Simulation summary

gaseous Cr(CO)4(PMe3) (name: tetracarbonyl(trimethylphosphine)chromium) was studied in binary-encounter-Bethe (BEB) theory on Hartree-Fock orbitals with an ωB97M-V threshold (remark: not checked against measurements; its ionization threshold is unsure), where its electron-impact ionization rate constant (Maxwellian EEDF, Te = 2 eV) equals 8.3e-16 m³/s, its electron-impact ionization rate constant (Maxwellian EEDF, Te = 3 eV) equals 5e-15 m³/s, its electron-impact ionization rate constant (Maxwellian EEDF, Te = 5 eV) equals 2.9e-14 m³/s and its electron-impact ionization rate constant (Maxwellian EEDF, Te = 10 eV) equals 1.5e-13 m³/s.
gaseous PdCl2 (name: palladium dichloride) was studied in binary-encounter-Bethe (BEB) theory on G0W0 levels//ωB97X-D3(BJ) (remark: not checked against measurements), where its electron-impact ionization rate constant (Maxwellian EEDF, Te = 2 eV) equals 2.6e-16 m³/s, its electron-impact ionization rate constant (Maxwellian EEDF, Te = 3 eV) equals 2.5e-15 m³/s, its electron-impact ionization rate constant (Maxwellian EEDF, Te = 5 eV) equals 1.7e-14 m³/s and its electron-impact ionization rate constant (Maxwellian EEDF, Te = 10 eV) equals 8.9e-14 m³/s.
Within binary-encounter-Bethe (BEB) theory on G0W0 levels//ωB97X-D3(BJ), gaseous c-C6H12 (name: cyclohexane) (remark: not checked against measurements) is found to have an electron-impact ionization rate constant (Maxwellian EEDF, Te = 2 eV) of 2.8e-16 m³/s, an electron-impact ionization rate constant (Maxwellian EEDF, Te = 3 eV) of 2.8e-15 m³/s, an electron-impact ionization rate constant (Maxwellian EEDF, Te = 5 eV) of 2e-14 m³/s and an electron-impact ionization rate constant (Maxwellian EEDF, Te = 10 eV) of 1.1e-13 m³/s.
Within binary-encounter-Bethe (BEB) theory on G0W0 levels//ωB97X-D3(BJ), gaseous SiF2(OSiMe3) (name: difluoro(trimethylsiloxo)silicon) (remark: not checked against measurements) is found to have an electron-impact ionization rate constant (Maxwellian EEDF, Te = 2 eV) of 2.5e-16 m³/s, an electron-impact ionization rate constant (Maxwellian EEDF, Te = 3 eV) of 2.4e-15 m³/s, an electron-impact ionization rate constant (Maxwellian EEDF, Te = 5 eV) of 1.9e-14 m³/s and an electron-impact ionization rate constant (Maxwellian EEDF, Te = 10 eV) of 1.1e-13 m³/s.
gaseous MoF3Cl2 (name: dichlorotrifluoromolybdenum) was studied in binary-encounter-Bethe (BEB) theory on G0W0 levels//ωB97X-D3(BJ) (remark: not checked against measurements), where its electron-impact ionization rate constant (Maxwellian EEDF, Te = 2 eV) equals 1.5e-16 m³/s, its electron-impact ionization rate constant (Maxwellian EEDF, Te = 3 eV) equals 1.6e-15 m³/s, its electron-impact ionization rate constant (Maxwellian EEDF, Te = 5 eV) equals 1.3e-14 m³/s and its electron-impact ionization rate constant (Maxwellian EEDF, Te = 10 eV) equals 8e-14 m³/s.
gaseous FeCl(CO)3 (name: tricarbonylchloroiron) was studied in binary-encounter-Bethe (BEB) theory on G0W0 levels//ωB97X-D3(BJ) (remark: not checked against measurements; a ground state's spin is unsure), where its electron-impact ionization rate constant (Maxwellian EEDF, Te = 2 eV) equals 4.3e-16 m³/s, its electron-impact ionization rate constant (Maxwellian EEDF, Te = 3 eV) equals 3.1e-15 m³/s, its electron-impact ionization rate constant (Maxwellian EEDF, Te = 5 eV) equals 1.9e-14 m³/s and its electron-impact ionization rate constant (Maxwellian EEDF, Te = 10 eV) equals 9.8e-14 m³/s.
Within binary-encounter-Bethe (BEB) theory on G0W0 levels//ωB97X-D3(BJ), gaseous Ta(NtBu)(NH2)3 (name: triamido(tert-butylimido)tantalum) (remark: not checked against measurements) is found to have an electron-impact ionization rate constant (Maxwellian EEDF, Te = 2 eV) of 1.1e-15 m³/s, an electron-impact ionization rate constant (Maxwellian EEDF, Te = 3 eV) of 7.6e-15 m³/s, an electron-impact ionization rate constant (Maxwellian EEDF, Te = 5 eV) of 4.4e-14 m³/s and an electron-impact ionization rate constant (Maxwellian EEDF, Te = 10 eV) of 2.1e-13 m³/s.
Within binary-encounter-Bethe (BEB) theory on Hartree-Fock orbitals with an ωB97M-V threshold, gaseous GaMe2(iPr-amd) (name: (N,N'-diisopropylacetamidinato)dimethylgallium) (remark: not checked against measurements) is found to have an electron-impact ionization rate constant (Maxwellian EEDF, Te = 2 eV) of 8.7e-16 m³/s, an electron-impact ionization rate constant (Maxwellian EEDF, Te = 3 eV) of 6.2e-15 m³/s, an electron-impact ionization rate constant (Maxwellian EEDF, Te = 5 eV) of 4e-14 m³/s and an electron-impact ionization rate constant (Maxwellian EEDF, Te = 10 eV) of 2.1e-13 m³/s.